compound; space group; case; functional; remark; transverse ordinary magnetoresistance Δρ/ρ0 (three-axis mean, B × mean free path = 100 T·nm) [%]; transverse ordinary magnetoresistance Δρ/ρ0 (three-axis mean, B × mean free path = 1000 T·nm) [%]; longitudinal orbital magnetoresistance Δρ/ρ at Bℓ = 100 T nm, averaged over three axes [%]; longitudinal orbital magnetoresistance Δρ/ρ at Bℓ = 1000 T nm, averaged over three axes [%]
Ti3AlC2 MAX phase; -; at the r2SCAN equilibrium geometry; HSE06 + Boltzmann transport with a constant mean free path; not checked against measurements; 2.8; 58; 1.1; 15
CsK2; P63/mmc, #194; at the r2SCAN equilibrium geometry; LAK + Boltzmann transport with a constant mean free path; not checked against measurements; 6.0; 110; 2.9; 37
LaPt4Ge12; Im-3, #204; at the r2SCAN equilibrium geometry; PBEsol + Boltzmann transport with a constant mean free path; not checked against measurements; 6.2; 120; 3.4; 44
NbNiGe; Pnma, #62; crystal structure from r2SCAN, cell edges b, a, c in order of increasing length; r²SCAN with spin–orbit coupling + Boltzmann transport with a constant mean free path; not checked against measurements; 2.9; 59; 1.1; 16